Simulation summary

Calculations on Fr4TiSe4 (space group I-42m) with r²SCAN+rVV10 yield an average net Bader charge per Fr atom of 0.79 e, an average net Bader charge per Ti atom of 1.66 e and an average net Bader charge per Se atom of -1.20 e.